According to r2SCAN+rVV10, Cd4SeTe3 (R3m) (remark: doubtful: it includes the strain energy of another functional's geometry) has an energy relative to the Pm phase of 0.89 meV/atom. According to PBEsol, ordered Mg0.5Zn0.5O (P3m1) has an energy relative to the Pm phase of -1.38 meV/atom. According to PBEsol, Na2TaNbO6 (P4/mmm) has an energy relative to the Pm phase of 3.35 meV/atom. At the optB86b-vdW level, zinc-blende Si0.5Ge0.5 (remark: doubtful: it includes the strain energy of another functional's geometry) shows an energy relative to the Pm phase of 5.58 meV/atom. At the LDA level, cubic BaTiO3 (Pm-3m) (remark: doubtful: it includes the strain energy of another functional's geometry) shows an energy relative to the Pm phase of 1.66 meV/atom.